Calculated properties

Calculations on Be on the Mg site (Be_Mg) in tetragonal MgF₂ with DD-RSH-CAM yield a distance from the Be atom to its nearest neighbour, F (charge +1) of 1.53 Å, a displacement of the Be atom from the lattice site (charge +1) of 0.45 Å, a distance from the Be atom to its nearest neighbour, F (charge 0) of 1.79 Å and a displacement of the Be atom from the lattice site (charge 0) of 0.02 Å.